Formula & Space group & Theory & Bulk modulus B_0 [GPa] \\
\hline
Ta2NbN3 & No. 143 & PET-MAD-S 1.6 (machine-learned potential) & 275 \\
HfSn2S5Se & No. 8 & PET-OMAD-S+D3(BJ) (machine-learned potential) & 42 \\
Ba4F4ICl3 & No. 107 & SevenNet-l3i5 (machine-learned potential) & 30 \\
Li3AlGa2S6 & C2 & PBE+D3(BJ) & 28 \\